| Compound | Symmetry | Case | Functional | Remark | Result |
|---|---|---|---|---|---|
| orthorhombic MgZnO₂ | Pmc2₁ | Cl at an interstitial site, an ordered alloy | DD-RSH-CAM | the guest may have taken a host atom's site | shortest Cl–Zn separation, defect charge +1 2.37 Å; shortest Cl–Zn separation, defect charge -1 2.33 Å |
| the reaction Sc(Me-amd)Cp2* → Sc(CH3NC(CH3)NCH2)Cp2* + H* on Al/Sc-terminated Al3Sc(111) precovered with 2.0 Me-amd per nm² | - | 2.03 nm² cell, Me-amd: N,N'-dimethylacetamidinate | rev-vdW-DF2 | - | length of the breaking C-H bond in the transition state 1.98 Å; magnitude of the imaginary vibrational wavenumber at the saddle point, slab kept rigid 204 1/cm; q_ads(TS), net Bader charge -0.63 e; E_ZPE(TS) − E_ZPE(IS) -0.21 eV |
| amorphous phase of In-Ga-Zn-O with 2:3:1 cation stoichiometry | - | Ga atom (bonded to 5 O; 3.83 Å from the defect) at an O vacancy with one H 2.5 Å away (charge -1; as H on metal; the missing O was bonded to 2 Ga and 1 Zn; the metals nearest to the vacant site are Ga at 1.4 Å, Zn at 1.6 Å, Ga at 2.9 Å, Ga at 3.4 Å and Zn at 3.4 Å) | HSE06 on r²SCAN geometries | such values missed their lab check; a learned potential made the glass; metals trap two of the electrons, and in HSE06 such forms are almost never as stable as charge +1 | ⁷¹Ga quadrupole coupling constant (C_Q) -12.5 MHz |
| a-InGaO (In:Ga = 1:2) | - | Ga atom (neighbours O at 1.85, 1.87, 1.87 and 1.90 Å; nearest metal Ga at 3.09 Å; 2.34 Å from the defect) at an O vacancy (charge +2; the missing O was bonded to 1 In and 2 Ga; nearest metals Ga at 2.0 Å, Ga at 2.3 Å, In at 2.5 Å, Ga at 2.9 Å and Ga at 3.1 Å) | HSE06 ΔSCF on r²SCAN geometries | not checked against measurements; a learned potential made the glass; without the cell's charged background, about 0.2 eV higher per unit of positive charge | Ga 2p BE shift vs. mean Ga BE of the defect-free film 0.58 eV |
| clean m-HfO₂(1̄11) | - | Cl atom (in Cl3Ti; bonded to Ti, and to Hf of the surface) of the adsorbed product of the step TiCl3* → TiCl2* + Cl* (earlier: TiCl4 dissociates at its bond to Cl), coverage 0.76 per nm² | r²SCAN on r²SCAN+rVV10 geometries | the product may have lower forms | initial-state Bader charge of Cl (no core hole) -0.61 e; Bader charge on Cl in the core-hole state, including the charge of the hole 0.06 e; Bader electron gain ΔN of the adsorbate in response to core ionization (overestimates the transferred charge) 0.24 |
| Mo adatom on the Mo/Si-terminated (110) surface of C11b MoSi₂ | - | ideal cut | PBEsol + transition-state theory with r²SCAN vibrations | the same calculation in r2SCAN missed its lab check on pure metals' adatoms; its lowest form is Mo on Si's site plus Si adatom; this ideal face wouldn't be stable in equilibrium | log10 of the [1̄10]-direction defect diffusion coefficient in cm²/s at 300 °C -17.9 |
| gas-phase abstraction Rh(MeCp)(chd) + O → Rh(cyclo[CH2CHCHCHCHCH])(MeCp) + OH | - | chd: 1,3-cyclohexadiene | ωB97X-D3(BJ) | - | Hirshfeld atomic charge of rhodium in product 1 0.30 e; length of the newly formed O–H bond in the second product 0.98 Å; Mayer bond order (MBO) of the newly formed O–H bond in the second product 0.99; Hirshfeld atomic charge of O in the second reaction product -0.17 e |
| Ni(tmeda)Cl₂(ads) + AlCl₃(ads) → Ni(tmeda)Cl(ads) + AlCl₄(ads) on Ni₂Al₃(101̄1) with Al termination | - | tmeda: tetramethylethylenediamine | r²SCAN+rVV10//rev-vdW-DF2 | the same calculation in rev-vdW-DF2 missed its lab check; the path may rise further; a much lower path may exist; only an estimate, as no saddle converged | activation energy relative to the separately adsorbed reactants 1.57 eV |